{"compound": "product complex of the gas-phase silylation Cu(iPr-amd) + SiHCl3 → Cu(SiCl3) + HiPr-amd", "system": "singlet; HiPr-amd: N,N'-diisopropylacetamidine, iPr-amd: N,N'-diisopropylacetamidinate", "method": "ωB97X-D3(BJ)", "length of the Cu–N bond that is cleaved in the reaction [angstrom]": 1.96, "Mayer bond order of the Cu–N bond broken in the reaction": 0.55, "length of the H–Si bond that is cleaved in the reaction [angstrom]": 5.93, "Mayer bond order of the H–Si bond broken in the reaction": 0.00, "Cu–Si distance (bond formed in the reaction) [angstrom]": 2.23, "Mayer bond order for the copper–silicon bond established in the course of the reaction": 0.98}